Task: estimate the r²SCAN result for As4Te3 (R-3m, #166).
Answer: DOS near EF (about ±0.2 eV) 0.068 states/eV per atom

Q: What does BEEF-vdW give for MnFe3PdNi5 (Pmm2, #25)?
A: The DOS near EF (about ±0.2 eV) is 0.782 states/eV per atom, the spin polarization near EF is -58.98 % and the max. atomic spin moment ms is 3.442 μB.

Task: estimate the WC result for cubic perovskite SrNbO3 (Pm-3m, #221) (+2% biaxial strain in the (001) plane).
Answer: DOS near EF (about ±0.2 eV) 0.254 states/eV per atom

Task: estimate the LAK result for hexagonal close-packed nickel (+2.25% shear strain between [0001] and [1-100]).
Answer: DOS near EF (about ±0.2 eV) 1.000 states/eV per atom, mean Fermi speed 3.763 10⁵ m/s, spin polarization near EF -74.86 % and max. atomic spin moment ms 0.777 μB
As measured, unstrained Ni (fcc, Fm-3m) has an ordered moment of 0.6 μB (for Ni, 0 K, neutron diffraction).